According to HSE06, zirconium gallium carbide (Zr5Ga2C3) in C2/m has an electronic DOS in a window of about ±0.4 eV centered on the Fermi energy of 0.244 states/eV per atom. At the optB86b-vdW level, antiperovskite Co3AlC shows an electronic DOS in a window of about ±0.4 eV centered on the Fermi energy of 0.743 states/eV per atom. According to PBEsol, a neutral vacancy on the Ba sublattice in Ba-Ag-Ga compound BaAgGa3 in I4mm (25-atom host supercell) has an electronic DOS in a window of about ±0.4 eV centered on the Fermi energy of 0.454 states/eV per atom. According to r2SCAN, substitutional Sn on the Ge site (next to 6 Cu and 3 Rh) in copper rhodium germanide (CuRhGe) in P-62m (1 out of 9) has an electronic DOS in a window of about ±0.4 eV centered on the Fermi energy of 0.255 states/eV per atom. According to LDA, substitutional Rh on the In site in fluorite-type AuIn2 (1 out of 16) (remark: doubtful) has an electronic DOS in a window of about ±0.4 eV centered on the Fermi energy of 0.417 states/eV per atom. At the rVV10 level, HfPtSe2Te2 in P-3m1 shows an electronic DOS in a window of about ±0.4 eV centered on the Fermi energy of 0.236 states/eV per atom. At the r²SCAN+D3(BJ) level, a neutral Sn-on-Ge antisite (site 7 of 9) in ordered Sn0.3125Ge0.5625Si0.125 in Cm (48-atom host supercell) shows an electronic DOS in a window of about ±0.4 eV centered on the Fermi energy of 0.075 states/eV per atom. According to SCAN+rVV10, substitutional Ag on the Pd site (site 3 of 5) in Pd-Au-Bi compound Pd12Au3Bi in P4/mmm (1 out of 24) has an electronic DOS in a window of about ±0.4 eV centered on the Fermi energy of 1.008 states/eV per atom. According to r²SCAN+rVV10, a neutral vacancy on the Sr sublattice in Sr-Ca-Zn compound Sr2CaZn9 in C2/m (36-atom host supercell) has an electronic DOS in a window of about ±0.4 eV centered on the Fermi energy of 0.440 states/eV per atom. At the HSE06 level, substitutional Bi on the Sn site (site 3 of 3) in tin selenide (Sn5Se7) in C2/m (dopant: Bi, 20%) shows an electronic DOS in a window of about ±0.4 eV centered on the Fermi energy of 0.252 states/eV per atom. At the HSE06 level, the Nb-Au compound Nb3Au2 in I4/mmm shows an electronic DOS in a window of about ±0.4 eV centered on the Fermi energy of 0.500 states/eV per atom. According to SG4, substitutional B on the Al site in Zr-Al-Sn compound Zr5AlSn3 in P6_3/mcm (1 out of 4) has an electronic DOS in a window of about ±0.4 eV centered on the Fermi energy of 0.649 states/eV per atom. According to PBEsol, Bi substituting for Zr (next to 3 C and 3 N) in Hf5Zr2C3N4 in Cm (1 in 6) has an electronic DOS in a window of about ±0.4 eV centered on the Fermi energy of 0.227 states/eV per atom. According to rVV10, substitutional P on the Te site (site 3 of 3) in zirconium telluride (ZrTe3) in P2_1/m (1 out of 24) has an electronic DOS in a window of about ±0.4 eV centered on the Fermi energy of 0.377 states/eV per atom. According to PBEsol, a neutral vanadium-on-Si antisite (site 6 of 6) in vanadium cobalt nickel silicide (V2Co3NiSi6) in R3m (36-atom host supercell) has an electronic DOS in a window of about ±0.4 eV centered on the Fermi energy of 0.550 states/eV per atom. At the optB86b-vdW level, neutral interstitial N in hafnium titanium niobium nitride (HfTi5Nb2N8) in I4/mmm (32-atom host supercell) shows an electronic DOS in a window of about ±0.4 eV centered on the Fermi energy of 0.410 states/eV per atom.